## trigonal C2NTaZr2 (P-3m1)
DFT (r2SCAN) results
remark: doubtful: it includes the strain energy of another functional's geometry
ΔH_f: -1.32 eV atom⁻¹

## cubic calcium fluoride (CaF2) (Fm-3m), uniaxial [001] strain of +1.5%, laterally clamped
PBEsol+D3(BJ) results
strain-induced change in total energy: 1.479 meV atom⁻¹
longitudinal stress in uniaxial tension (+) or compression (−): 2.510 GPa